With r²SCAN, we obtain for the (11-20) surface of ZnInAsTe (space group R3m) (10.7 Å film) a surface energy of 0.46 J/m².

Calculations on the (100) surface of AcZn2VN4 (space group I-42m) (5.3 Å film) with r²SCAN yield a surface energy of 1.24 J/m².

With HSE06, we obtain for the Ni3ZnAl2(110) surface (space group P4/mmm, #123) (thickness t = 8.1 Å) (remark: doubtful: it includes the strain energy of another functional's geometry) a surface energy of 1.66 J/m².

Calculations on the Sc2NbZn(110) surface (space group P4/mmm, #123) (thickness t = 6.5 Å) with r²SCAN yield a surface energy of 1.32 J/m².

Calculations on the V3Cr2Ru(110) surface (space group P4/mmm, #123) (thickness t = 6.2 Å) with HSE06 (remark: doubtful: it includes the strain energy of another functional's geometry) yield a surface energy of 3.53 J/m².

Calculations on the (110) surface of Ag2GeSiS4 (space group Pmn21) (10.3 Å film) with r²SCAN yield a surface energy of 0.17 J/m².

Calculations on the TiGa2F8(010) surface (space group C2/m, #12) (thickness t = 6.9 Å) with HISS+SOC (remark: doubtful: it includes the strain energy of another functional's geometry) yield a surface energy of 0.21 J/m².

With HSE06, we obtain for the SrFe2ZrO6(010) surface (space group Pmn21, #31) (thickness t = 11.0 Å) (remark: not the ground state; doubtful: it includes the strain energy of another functional's geometry) a surface energy of 1.48 J/m².

With r²SCAN, we obtain for the SrCoNi2(11-20) surface (space group R-3m, #166) (thickness t = 4.0 Å) a surface energy of 1.42 J/m².

Calculations on the Na2Cu2CrTe4(010) surface (space group C2/m, #12) (thickness t = 5.9 Å) with r²SCAN yield a surface energy of 0.44 J/m².

With PET-MAD-S 1.6 (machine-learned potential), we obtain for the Ta2NbRu3(110) surface (space group P4/mmm, #123) (thickness t = 4.3 Å) a surface energy of 2.51 J/m².

With HSE06, we obtain for the K2LiInAs2(110) surface (space group Cmce, #64) (thickness t = 9.9 Å) a surface energy of 0.46 J/m².